Compound; Space group; System; Method; Remark; Result
hexagonal Ge1 Li1 Zn1; No. 187; crystal structure from r2SCAN; LAK; -; "ballistic conductance per area (across the (0001) plane) 0.203 ×10¹⁵ S/m²; ballistic conductance per area (across the (10-10) plane) 0.345 ×10¹⁵ S/m²; ballistic conductance per area (across the (11-20) plane) 0.338 ×10¹⁵ S/m²; ballistic conductance per area (across the (10-11) plane) 0.328 ×10¹⁵ S/m²"
rhombohedral B6 Ba1 Ni12; No. 166; crystal structure from r2SCAN; r²SCAN with spin–orbit coupling; -; "ballistic conductance per area (across the (0001) plane) 0.418 ×10¹⁵ S/m²; ballistic conductance per area (across the (10-10) plane) 0.486 ×10¹⁵ S/m²; ballistic conductance per area (across the (11-20) plane) 0.477 ×10¹⁵ S/m²; ballistic conductance per area (across the (10-11) plane) 0.446 ×10¹⁵ S/m²"
orthorhombic Ge1 Mg1 Ni1; No. 62; -; r²SCAN; not checked against measurements; "ballistic conductance per area (across the (111) plane) 0.590 ×10¹⁵ S/m²; ballistic conductance per area (mean over all planes) 0.535 ×10¹⁵ S/m²"
orthorhombic Ca1 Cd2 Pd1; No. 62; crystal structure from r2SCAN, cell edges c, a, b in order of increasing length; HSE; -; ballistic conductance per area (across the (111) plane) 0.462 ×10¹⁵ S/m²